compound, space group, case, functional, remark, activation energy for dissociative chemisorption of H2(g) (ML potential energies and geometries) [eV]
L12 FeNi3, Pm-3m, (111) surface, "PET-MAD, on structures that it relaxed and DFT didn't", "on (111), with the saddle 0.85 eV below the gas", 0.00